DFT results

SnZrNb2S8 [P3m1], -0.8% biaxial strain in the (0001) plane / PBE+D3(BJ) / atomic volume 20.0 A^3/atom
rhombohedral MgSe [R3m, rhombohedral] / DFT (PBE) / wavenumber of the lowest-lying optical phonon at the Brillouin zone centre (negative if imaginary) 35.83 cm⁻¹ / direction-averaged optical dielectric constant 4.644 / directionally averaged long-wavelength refractive index 2.155 / optical anisotropy Δn (n_e − n_o) 0.010 [measured: MgSe (phase not stated): refractive index 2.42 (at 589 nm); MgSe (rock salt, Fm-3m): electronic permittivity 5.9]